r2SCAN+rVV10 run on SrAl2Te2Se2 (Cccm), (010) surface, ending in half a plane of Sr over Te finished: out-of-plane displacement of outer strontium atoms (positive away from the slab centre) = -0.80 Å
r2SCAN meta-GGA run on Mg (elemental magnesium) (I4/mmm), (101)-oriented surface, Mg termination above Mg finished: out-of-plane displacement of outer magnesium atoms (positive away from the slab centre) = 0.05 Å
r2SCAN meta-GGA run on L12 Fe3Ga (Pm-3m), (111)-oriented surface, Fe3Ga termination above Fe3Ga finished: out-of-plane displacement of outer iron atoms (positive away from the slab centre) = -0.06 Å, out-of-plane displacement of outer gallium atoms (positive away from the slab centre) = 0.28 Å
r2SCAN+U run on double perovskite barium manganese tungstate, (110)-oriented surface, 2 O termination above Ba2MnWO2 finished: out-of-plane displacement of outer oxygen atoms (positive away from the slab centre) = -0.13 Å
r2SCAN meta-GGA run on Ce3CI5 (P-1), (010)-oriented surface, I termination above I and CeI finished: out-of-plane displacement of outer iodine atoms (positive away from the slab centre) = 0.01 Å
r2SCAN meta-GGA run on ThCr2Si2-type BaNi2As2, (103)-oriented surface, Ni termination above As finished: out-of-plane displacement of outer nickel atoms (positive away from the slab centre) = -0.53 Å
r2SCAN meta-GGA run on MoNiP8 (P-31c), (10-10)-oriented surface, MoP4 termination above 2 P finished: out-of-plane displacement of outer phosphorus atoms (positive away from the slab centre) = -0.10 Å, out-of-plane displacement of outer molybdenum atoms (positive away from the slab centre) = -0.26 Å
r2SCAN meta-GGA run on Sc2BC2 (I4/mmm), (001)-oriented surface, Sc termination above C finished: out-of-plane displacement of outer scandium atoms (positive away from the slab centre) = -0.03 Å
r2SCAN meta-GGA run on La3Ni2B2N3 (I4/mmm), (110)-oriented surface, a half layer of Ni termination above La3B2N3 finished: out-of-plane displacement of outer nickel atoms (positive away from the slab centre) = -0.28 Å
r2SCAN+rVV10 run on AgMgSn2Te4 (P2/m), (100)-oriented surface, a half layer of AgMg termination above 2 Te finished: out-of-plane displacement of outer magnesium atoms (positive away from the slab centre) = -0.99 Å, out-of-plane displacement of outer silver atoms (positive away from the slab centre) = -1.29 Å
r2SCAN+rVV10 run on Ca5SnTe6 (C2/m), (10-1)-oriented surface, Ca5SnTe6 termination above Ca5SnTe6 finished: out-of-plane displacement of outer tellurium atoms (positive away from the slab centre) = 0.05 Å, out-of-plane displacement of outer calcium atoms (positive away from the slab centre) = -0.12 Å, out-of-plane displacement of outer tin atoms (positive away from the slab centre) = -0.10 Å
r2SCAN meta-GGA run on Sr2CeO4 (Pbam), (010) surface, ending in O over Sr finished: out-of-plane displacement of outer oxygen atoms (positive away from the slab centre) = -0.16 Å
r2SCAN+U run on Sr2MnTiO6 (Fm-3m), (111)-oriented surface, a half layer of Mn termination above SrO3 finished: out-of-plane displacement of outer manganese atoms (positive away from the slab centre) = -0.30 Å
r2SCAN+rVV10 run on C18H36La2O18S6 (P-1), (1-11)-oriented surface, HO (out of CH3O2S) termination above 2 H, C, CH, O, HOS, CO, CH2OS (out of CH3O2S) and H finished: out-of-plane displacement of outer hydrogen atoms (positive away from the slab centre) = 0.03 Å, out-of-plane displacement of outer oxygen atoms (positive away from the slab centre) = -0.59 Å
r2SCAN meta-GGA run on Ca5MgIn6 (Immm), (001) surface, ending in Ca over CaIn2 finished: out-of-plane displacement of outer calcium atoms (positive away from the slab centre) = -0.04 Å
r2SCAN meta-GGA run on monoclinic neodymium orthoniobate, (11-1)-oriented surface, O termination above Nd finished: out-of-plane displacement of outer oxygen atoms (positive away from the slab centre) = 0.09 Å
r2SCAN meta-GGA run on Ca2ZnSi3 (Fmmm), (001)-oriented surface, a half layer of Ca termination above 2 Si finished: out-of-plane displacement of outer calcium atoms (positive away from the slab centre) = -0.11 Å
r2SCAN meta-GGA run on WO3 (P4/nmm), (111) surface, ending in half a plane of O over W finished: out-of-plane displacement of outer oxygen atoms (positive away from the slab centre) = 0.63 Å
r2SCAN+rVV10 run on Pb6Se5 (C2/m), (131)-oriented surface, Pb termination above Pb4Se5 finished: out-of-plane displacement of outer lead atoms (positive away from the slab centre) = -0.18 Å
r2SCAN meta-GGA run on Ca2YAu3 (Cmmm), (110)-oriented surface, a half layer of Au termination above Ca, Au and Y finished: out-of-plane displacement of outer gold atoms (positive away from the slab centre) = -0.29 Å
r2SCAN meta-GGA run on BaIrP (P2_13), (100)-oriented surface, P termination above Ba finished: out-of-plane displacement of outer phosphorus atoms (positive away from the slab centre) = -0.13 Å
r2SCAN meta-GGA run on Mg2TaN3 (Cmc2_1), (110)-oriented surface, MgN termination above MgTaN finished: out-of-plane displacement of outer nitrogen atoms (positive away from the slab centre) = 0.08 Å, out-of-plane displacement of outer magnesium atoms (positive away from the slab centre) = -0.08 Å
r2SCAN meta-GGA run on orthorhombic gadolinium scandium oxide, (001)-oriented surface, 2 O termination above O finished: out-of-plane displacement of outer oxygen atoms (positive away from the slab centre) = -0.27 Å
r2SCAN meta-GGA run on Sc7Pd2Se2 (Imm2), (010)-oriented surface, a half layer of ScSe2 termination above Sc finished: out-of-plane displacement of outer scandium atoms (positive away from the slab centre) = -0.29 Å